First-principles data

crystal & space group & case & experiment & method & surface energy σ [J m⁻²] \\
\hline
RuNiAgAl$_2$ & I4mm & (110) surface plane, t$_{film}$ = 4.2 Å & - & GGA-PBEsol & 1.9 \\
antifluorite Mg2Sn & Fm-3m & (111) surface, 11.8 Å film & - & SevenNet-0 (machine-learned potential) & 0.5 \\
ScAlO3 perovskite & Pnma & (001) surface, 9.8 Å film & - & MACE-MPA-0 (machine-learned potential) & 1.6 \\
α-zirconium & - & (0001) surface plane, t$_{film}$ = 15.4 Å & Zr (α (hcp), P63/mmc): mean surface energy 1.9 J/m² & GGA-PBEsol & 1.8 \\